Calculated properties

[DFT-r2SCAN] magnesium nickel silicide (MgNi₃Si₂) (space group Imma): incompressibility = 154 GPa
[AMSET without the carriers' screening of phonons (r2SCAN's bands fitted to HSE06's, with spin-orbit coupling)] scandium carbide (Sc₄C₃) (space group I-43d), temperature: 900, bands: hse06, carriers: electrons, doping: 19: Seebeck coefficient calculated with AMSET at 900 K and an electron concentration of 10¹⁹ cm⁻³ = -496 μV/K, AMSET-calculated power factor (PF) at 900 K, maximised over electron concentration = 22.6 μW/(cm K²), n-type PF_max at 900 K (AMSET, best axis) = 22.6 μW/(cm K²), best-to-worst-axis S²σ ratio at 900 K from AMSET, at the electron concentration that maximizes the best-axis S²σ = 1.0, maximum n-type thermoelectric figure of merit at 900 K for an assumed κ_L = 1.06
[DFT-r2SCAN] AlGe₃C₃N (space group Pm): crystal density = 5.24 g cm⁻³, energy above the convex hull of competing phases = 412 meV per atom, E_coh per atom = 5.35 eV atom⁻¹
[DFT-HSE06] Ag₂CuAsSe₄ (space group I-4): E_form = -0.18 eV atom⁻¹